Simulation summary

With r2SCAN-D4//ωB97X-D3(BJ), we obtain for the gas-phase dissociative electron attachment e⁻ + Ge(dmae)2 → Ge(dmae)⁻ (rearranged) + dmae (dmae: 2-dimethylaminoethoxo) (remark: not checked against measurements) a thermodynamic threshold energy at 0 K of 3.48 eV.
With B2GP-PLYP-D3(BJ)//ωB97X-D3(BJ), we obtain for the gas-phase dissociative electron attachment e⁻ + Te(NH2)(NEt2) → Te(NH2) + NEt2⁻ (remark: not checked against measurements) a thermodynamic threshold energy at 0 K of 1.17 eV.
With PBE0-D3(BJ)//ωB97X-D3(BJ), we obtain for the gas-phase dissociative ionization e⁻ + SnCl3(hfac) → SnCl3⁺ + hfac + 2 e⁻ (hfac: hexafluoroacetylacetonato) (remark: not checked against measurements) a thermodynamic threshold energy at 0 K of 11.61 eV.
With CCSD(T)//ωB97X-D3(BJ), we obtain for the gas-phase dissociative electron attachment e⁻ + SnCl3(NHMe) → SnCl3 + NHMe⁻ (remark: not checked against measurements) a thermodynamic threshold energy at 0 K of 2.42 eV.
Calculations on the gas-phase ion-pair formation e⁻ + ZrCl2(OMe)2 → ZrCl(OMe)2⁺ + Cl⁻ + e⁻ with CCSD(T)//ωB97X-D3(BJ) (remark: not checked against measurements) yield a thermodynamic threshold energy at 0 K of 8.06 eV.
With PBE0-D3(BJ)//ωB97X-D3(BJ), we obtain for the gas-phase dissociative electron attachment e⁻ + La(iPr-fmd)3 → La(iPr-fmd)2⁻ + iPr-fmd (iPr-fmd: N,N'-diisopropylformamidinato) (remark: not checked against measurements) a thermodynamic threshold energy at 0 K of 4.79 eV.
With B2GP-PLYP-D3(BJ)//ωB97X-D3(BJ), we obtain for the gas-phase ion-pair formation e⁻ + BCl(NMe2)2 → BCl(NMe2)⁻ + NMe2⁺ (rearranged) + e⁻ (remark: not checked against measurements) a thermodynamic threshold energy at 0 K of 10.00 eV.
With ωB97M-V//ωB97X-D3(BJ), we obtain for the gas-phase ion-pair formation e⁻ + LaCp2H → LaCp2⁺ + H⁻ + e⁻ (remark: not checked against measurements) a thermodynamic threshold energy at 0 K of 6.78 eV.
With ωB97M-V//ωB97X-D3(BJ), we obtain for the gas-phase dissociative electron attachment e⁻ + SbCl3(SMe2) → SbCl2(SMe2)⁻ (as loosely held pieces) + Cl (remark: not checked against measurements; a ground state's spin is unsure) a thermodynamic threshold energy at 0 K of 1.50 eV.
Calculations on the gas-phase dissociative electron attachment e⁻ + MnCp(CO)(NCMe) → MnCp(NCMe)⁻ + CO (NCMe: acetonitrile) with ωB97M-V//ωB97X-D3(BJ) (remark: not checked against measurements; a ground state's spin is unsure; spin-contaminated) yield a thermodynamic threshold energy at 0 K of 0.07 eV.
Calculations on the gas-phase dissociative ionization e⁻ + TiF2(NMe2) → TiF2 + NMe2⁺ (rearranged) + 2 e⁻ with B2GP-PLYP-D3(BJ)//ωB97X-D3(BJ) (remark: not checked against measurements) yield a thermodynamic threshold energy at 0 K of 9.45 eV.
Calculations on the gas-phase dissociative ionization e⁻ + Ga(NMe2) → Ga + NMe2⁺ (rearranged) + 2 e⁻ with ωB97M-V//ωB97X-D3(BJ) (remark: not checked against measurements) yield a thermodynamic threshold energy at 0 K of 8.82 eV.
Calculations on the gas-phase ion-pair formation e⁻ + Se(OiPr)2 → Se(OiPr)⁻ + OiPr⁺ (rearranged) + e⁻ with r2SCAN-D4//ωB97X-D3(BJ) (remark: not checked against measurements) yield a thermodynamic threshold energy at 0 K of 6.26 eV.
With CCSD(T)//ωB97X-D3(BJ), we obtain for the gas-phase dissociative ionization e⁻ + BMe2(tBu) → BMe(tBu)⁺ + CH3 + 2 e⁻ (remark: not checked against measurements) a thermodynamic threshold energy at 0 K of 10.23 eV.
With r2SCAN-D4//ωB97X-D3(BJ), we obtain for the gas-phase dissociative ionization e⁻ + CoF(iPr-amd) → CoF + iPr-amd⁺ (rearranged) + 2 e⁻ (iPr-amd: N,N'-diisopropylacetamidinato) (remark: not checked against measurements; a ground state's spin is unsure) a thermodynamic threshold energy at 0 K of 9.70 eV.
Calculations on the gas-phase ion-pair formation e⁻ + SeH(hmds) → Se(hmds)⁺ + H⁻ + e⁻ (hmds: bis(trimethylsilyl)amido) with PBE0-D3(BJ)//ωB97X-D3(BJ) (remark: not checked against measurements; a ground state's spin is unsure) yield a thermodynamic threshold energy at 0 K of 9.43 eV.